Calculations on a nanosheet of GaSe (gallium selenide) (#187) (2L) with HSE06@PBE yield a computed smallest direct gap of 2.280 eV. In experiments on bulk GaSe (ε, P-6m2), the smallest direct gap is 2.03 eV (single crystal, 300 K, from excitonic lineshape fit to absorption edge, E perpendicular to c, optical absorption). With GGA-PBEsol, we obtain for the (100) surface of PdSe2 (Pa-3) (12.6 Å film) a surface energy of 0.4 J/m². With GGA-PBE, we obtain for MoCrC2 (P-3m1) a density of states within about 0.2 eV of the Fermi level of 0.453 states/eV per atom and a mean Fermi velocity of 2.904 10⁵ m/s. Calculations on the CsNC(010) surface (#38) (thickness t = 14.4 Å) with GGA-PBEsol yield a computed band gap of 4.2 eV.